According to r2SCAN, the C-H pair (interstitial C and interstitial H) in Co (Fm-3m) (108-site supercell, 4.31 Å apart, sharing no host neighbours, C beside 6 Co, H beside 6 Co) has a local magnetic moment on C of 0.15 μB and a local magnetic moment on H of 0.02 μB.